At the r2SCAN level, spinel CuCo$_{2}$Se$_{4}$ in Fd$\bar{3}$m shows a mean Bader atomic volume of copper of 14.7 Å³, a mean Bader atomic volume of cobalt of 10.2 Å³ and a mean Bader atomic volume of selenium of 22.0 Å³.